Calculated properties

Task: estimate the r²SCAN+rVV10 with HSE06 band edges result for a CoB (001)/RuAs2 (010) Schottky contact (remark: this method failed a lab check: a barrier's change between two metals on one substrate).
Answer: Schottky barrier to the conduction band 0.03 eV and Schottky barrier to the valence band 0.97 eV

Q: What does r²SCAN+rVV10 with HSE06 band edges give for an IrSi (101)/RbCl (100) Schottky contact (remark: this method failed a lab check: a barrier's change between two metals on one substrate)?
A: The Schottky barrier to the conduction band is 3.69 eV and the Schottky barrier to the valence band is 2.61 eV.

Q: What does r²SCAN+rVV10 with HSE06 band edges give for Pt3Sn (111)/Pb-terminated PbTiO3 (100)?
A: The Schottky barrier to the conduction band is 2.02 eV.

Task: estimate the r²SCAN with HSE06 band edges result for Ni4B3 on AlP(001) (remark: this method failed its lab check).
Answer: Schottky barrier to the conduction band 0.65 eV and Schottky barrier to the valence band 1.61 eV

Task: estimate the r²SCAN+rVV10 with HSE06 band edges result for the InAs (110)/cubic CdS (110) interface.
Answer: VBO (InAs relative to CdS) 1.39 eV and CBO (InAs relative to CdS) -0.43 eV

Task: estimate the r²SCAN+rVV10 result for As2Se3 (010) covered by LiPb (01-12).
Answer: minimum interfacial distance 2.53 angstrom and dipole-induced potential shift at the interface -0.69 eV

Task: estimate the r²SCAN+rVV10 with HSE06 band edges result for the Ta2O5 (100)/MgAl2O4 (111) interface.
Answer: VBO (Ta2O5 relative to MgAl2O4) -1.02 eV and CBO (Ta2O5 relative to MgAl2O4) -3.61 eV

Task: estimate the r²SCAN+rVV10 result for SrS2 (112) covered by Gd2BiO2 (103).
Answer: minimum interfacial distance 2.47 angstrom and dipole-induced potential shift at the interface 0.00 eV